DFT results

AgRh4Te8 [F-43m, no. 216] by r²SCAN+rVV10 -> unscreened plasma energy of free electrons 2.52 eV, lowest plasmon 17.74 eV, sunlight absorbed by an opaque piece 53 %, daylight through a 10 nm film 30 %, mean interband ε2 from 800 to 2500 nm 22
BaPtCuIn5 [Imm2, no. 44] by DFT-r2SCAN -> unscreened plasma energy of free electrons 4.44 eV, least unscreened plasma energy over polarisations 3.82 eV, lowest plasmon 11.24 eV, plasmonic quality −ε1/ε2 at 633 nm 0.45, sunlight absorbed by an opaque piece 34 %, daylight through a 10 nm film 21 %